Simulation summary

luzonite AlGa₃As₄ [P-43m, #215], substitutional Bi impurity at the Ga site (Bi_{Ga}), an ordered alloy by r2SCAN with HSE06 band edges (remark: spin-orbit coupling matters here, and is left out; a charge may not be stable) -> (+2/+1) level relative to the valence band maximum 0.27 eV, (+2/+1) level's depth below the conduction band minimum 1.40 eV
Sc/V co-substituted Pca2₁ ZrO₂ (Sc on 9.38% of cation sites, V on 9.38% of cation sites), stress-free, one quasi-random Zr26Sc3V3O64 cell, uniform polarization reversal with oxygen crossing the cation planes, through Pbcm by r2SCAN+rVV10 (remark: this method missed its lab check; real films switch at far lower fields) -> Ec,int from the path's maximum slope, forward direction 12.2 MV/cm, intrinsic Ec from the steepest slope of the path (backward) 8.8 MV/cm
a-InGaZnO₄ at a low density of 5.53 g/cm³, Zn atom (neighbours O at 1.91, 1.96, 1.98 and 2.18 Å; nearest metal Ga at 2.78 Å; 3.26 Å from the defect) at an O vacancy (charge +2; the missing O was bonded to 1 In, 1 Ga and 2 Zn; nearest metals Zn at 1.5 Å, Ga at 2.3 Å, In at 2.4 Å, Ga at 3.2 Å and Zn at 3.3 Å) by HSE06 ΔSCF on r2SCAN geometries (remark: not checked against measurements; a learned potential made the glass; without the cell's charged background, about 0.2 eV higher per unit of positive charge) -> XPS chemical shift ΔEb of the Zn 2p level relative to its mean in the defect-free film -0.22 eV
S on Sb's site in free-standing monolayer antimonene (buckled honeycomb) by HSE06 (remark: not checked against measurements) -> formation energy of the neutral defect with α-S and solid Sb as references 0.46 eV, neutral-defect formation energy (μ_Sb from the host monolayer, other species from elemental references) 0.52 eV
surface step CHC* + O* → C2* + OH* on the (100) face of rhodium by harmonic transition-state theory on RPBE//rev-vdW-DF2 -> log10 of the forward rate coefficient in s⁻¹ per surface site at 200 °C, for unit coverages of the reactants 0.6, log10 of the forward rate coefficient in s⁻¹ per surface site at 300 °C, for unit coverages of the reactants 2.7, log10 of the forward rate coefficient in s⁻¹ per surface site at 400 °C, for unit coverages of the reactants 4.2, 300 °C reverse rate constant per site at unit coverages, log10(k/s⁻¹) 9.1
(100)-oriented LiF surface, reaction Li* + F* + CH3COOH(g) → Li vacancy + Li(CH3COO)(g) + HF(g) at a top Li atom (originally bonded to 5 F), 1.18 nm² cell by ωB97M-V//r2SCAN+rVV10 (remark: r2SCAN+rVV10 missed its lab check on which materials etch) -> ΔE_overall per atom removed 3.69 eV
diamond (carbon), Sn–B defect pair (Sn_{C}–B_{C}), charge +1, atom: Sn with 6 C at 1.90 to 2.48 Å and 1 B at 2.01 Å, part of the defect by HSE06 ΔSCF on r2SCAN geometries (remark: such values missed their lab check, which had only other elements; one k-point can split like atoms by about 0.3 eV) -> Sn 3d binding energy minus that of tin substituting for carbon in charge state 0 1.96 eV
HZO [Pc, #7], Sc–N defect pair (Sc_{Hf}–N_{O}), polar orthorhombic phase, Hf and Zr in alternate (001) planes, charge +3, spin 1/2, on the O site with 2 Hf and 1 Zr at a mean 2.11 Å, about C1 symmetry, nucleus: O with 1 N at 1.35 Å, 1 Sc at 2.25 Å and 2 Zr at 2.31 to 2.45 Å, 1.35 Å from the atom with the most spin by PBEsol on HSE06 geometries -> a_iso(¹⁷O) -9.77 MHz, axial component of the ¹⁷O hyperfine tensor, (A∥ − A_iso)/2 -26.0 MHz, quadrupolar coupling constant χ of oxygen-17 -11.6 MHz, N↑ − N↓ in the atom's Voronoi cell 0.150 electrons
amorphous Ga-Zn oxide (Ga:Zn = 1:2), Zn atom (bonded to 3 O; 2.56 Å from the defect) at interstitial H (charge -1; as a hydroxyl; nearest metals Ga at 2.4 Å, Zn at 2.4 Å, Zn at 2.5 Å, Zn at 2.6 Å and Zn at 2.7 Å) by r2SCAN (remark: not checked against measurements; a learned potential made the glass; metals trap two of the electrons, and in HSE06 such forms are almost never as stable as charge +1; without the cell's charged background, about 0.2 eV higher per unit of positive charge; with the core hole its sign may differ) -> initial-state Zn 1s core-level shift (CLS) from the mean Zn binding energy in the defect-free film 0.20 eV, Zn 1s binding energy shift in the initial-state approximation, relative to the same atom without the defect -0.28 eV
clean C54-TiSi₂(001) slab, surface Si atom (bonded to 4 Ti and 2 Si, and to S of the adsorbate; level with the adsorbate-free surface's top heavy atom) beside intact adsorbed COS, coverage 0.64 per nm² by r2SCAN on r2SCAN+rVV10 geometries (remark: the thin slab distorts; the surface is metastable, as it has a lower form; partly dissociated, with a bond stretched by over 18%) -> ground-state Bader charge of Si 0.17 e, QTAIM charge of Si in the presence of the core hole, including the hole's charge -0.49 e
alpha-alumina, substitutional Tc impurity at the Al site (Tc_{Al}), charge 0, spin 1, about C1 symmetry, nucleus: Al with 6 O at 1.83 to 1.98 Å, 3.27 Å from the atom with the most spin by PBEsol on HSE06 geometries -> aluminum-27 nuclear quadrupole coupling eQV_zz/h 2.26 MHz, N↑ − N↓ in the atom's Voronoi cell 0.005 electrons
reaction MoO₂Br₂* + SiCl₃* → MoO₂Br* + SiBrCl₃* on the Si-terminated Mo₅Si₃(110) surface by rev-vdW-DF2 (remark: this method puts whole depositions too far uphill) -> ΔrE for separately adsorbed species 1.03 eV
reaction SiH2I2* → SiHI2* + H* on Si-terminated IrSi(011) (axes b < a < c) precovered with 4.4 PF3 per nm², 1.57 nm² cell by rev-vdW-DF2 (remark: this method missed its lab check on clean surfaces' barriers; the barrier may be too low, as DFT didn't follow the whole path) -> forward activation barrier from the adsorbed reactant 1.40 eV, ETS relative to the gas-phase reactant 1.04 eV
(11-20) surface of 4H-SiC with H adsorbed on the remaining sites, reaction CH3* + H* → CH2* + H2(g) (elimination from an adsorbed fragment; the group's H leaves with the other site's H) at two bonded surface atoms (Si-CH3 and C-H), 1.07 nm² cell by rev-vdW-DF2//r2SCAN+rVV10 (remark: not checked against measurements) -> ΔE_rxn to the separated products at the best site found 3.13 eV
Ga₂O₃(010) (β phase, bare surface), reaction GaCl3(CO)* + 3 H* (on O) → Ga vacancy holding 3 H + GaCl3(CO)(g) at a top Ga atom (originally bonded to 3 O), 1.37 nm² cell by r2SCAN+rVV10 (remark: not checked against measurements; a state may be metastable; the surface is metastable, as it has a lower form) -> energy to desorb the etch product 3.23 eV
OH-terminated wurtzite ZnO(0001) (5.6 bridging OH nm⁻²), band of the Hf-Cl stretch of Cl bonded to Hf (one mode per cell) at the reacting site after the step O-H* + HfCl4 → O-HfCl3* + HCl, 1.1 nm² cell by r2SCAN+rVV10 (remark: not checked against measurements; the slab has an unscreened polarization field; the product may have lower forms) -> out-of-plane IR intensity per cell 42 km/mol
clean Ta(110), Al atom (in C2H5Al; bonded to 2 C, and to 3 Ta of the surface) of reacted AlMe2Cl (split into C2H5Al (on Ta), H (on Ta) and Cl (on Ta)), coverage 0.81 per nm² by r2SCAN ΔSCF on r2SCAN+rVV10 geometries (remark: its lab check passed, but had no case like this; its calibration, in a metal, may not carry over; other products may be lower) -> Al 2p3/2 core-level binding energy (CLBE, Fermi-level reference, aligned to one measured peak) 72.44 eV
trisilylamine adsorbed on GaN(0001), with NH2 on three in four of the top Ga atoms and NH3 on the rest, coverage 0.95 per nm², intact by r2SCAN+rVV10 (remark: the slab has an unscreened polarization field) -> d_min(H_ads···H_surf), nonbonded 2.29 angstrom
an intermediate of the gas-phase ligand exchange Mo((CH3)3CN)2Cl2 + AlH3 → MoH((CH3)3CN)2Cl + AlH2Cl, singlet, with both the old and the new bonds by ωB97M-V//ωB97X-D3(BJ) (remark: not checked against measurements) -> enthalpy minus the summed enthalpies of the isolated reactants, all at 298 K -124.3 kJ mol⁻¹
Ni(dmap)2 adsorbed on Al-terminated Ni2Al3(10-11), dmap: 1-dimethylamino-2-propoxide by rev-vdW-DF2 (remark: this method missed its lab check) -> Ead (negative = bound) -5.39 eV, formation energy referenced to solid Ni and gas-phase CH₄, H₂O, NH₃ and H₂ 4.42 eV
tantalum diboride [P6/mmm, #191], bound F–vacancy pair, with the vacancy on the Ta site,, F next to 1 B, host B displaced off the lattice sites, including the vacancy's formation, F taken from HF with release of H2, removed Ta referred to the pure element by RPBE on rescaled r2SCAN geometries (remark: not checked against measurements; the real crystal is probably full of vacancies, unlike this ideal one) -> solution energy E_sol excluding zero-point energy 2.94 eV, solution energy E_sol with r²SCAN ZPE 2.93 eV
GaP (space group F-43m) doped with 7.7×10²⁰ cm⁻³ Zn occupying 3.12% of the Ga sublattice, periodic array of neutral dopants, at the undoped r2SCAN lattice, no spin-orbit coupling by LAK on r2SCAN geometries (remark: the same calculation in HSE06 missed its lab check) -> calculated bandgap shift of the undoped host with the same number of holes and a uniform compensating background 0.021 eV, optical effective mass for the same hole doping modelled by a uniform neutralising background instead of dopants 0.489 m₀, unscreened plasma frequency ħω_p (undoped host, same hole density, compensating jellium) 1.48 eV
Ge(111):H (1 H per top Ge), etch step (*Ge)2Ge(OH)2 + H2O(g) + NH3(g) → (*Ge)Ge(OH)3 + *GeH + NH3(g) (H2O breaking the Ge-Ge back bond, with NH3 as the proton's relay; once the site has reacted with 1 H2O), 1.25 nm² cell by r2SCAN+rVV10 (remark: the saddle covers only a later part of the step) -> Ge-O distance at the transition state (a bond that the reaction forms) 1.80 Å, N-H distance at the transition state (a bond that the reaction forms) 1.01 Å, Ge-H distance at the transition state (a bond that the reaction forms) 1.66 Å, oxygen–hydrogen separation in the transition state for the bond that breaks 2.29 angstrom, nitrogen–hydrogen separation in the transition state for the bond that breaks 1.62 angstrom, scissile Ge–Ge bond length in the transition-state geometry 3.94 angstrom
one Cl₂ molecule on H-terminated porous monolayer h-BN (free-standing, ten-atom two-fused-ring pore, 8 rim atoms with one H each), the relaxed defect's two sides differ, and one is called the upper, in its well within the opening by r2SCAN+rVV10 (remark: the molecule can also react with the sheet) -> enlargement of the opening, measured as the mean in-plane movement of the guest's nearest neighbours away from it 0.12 angstrom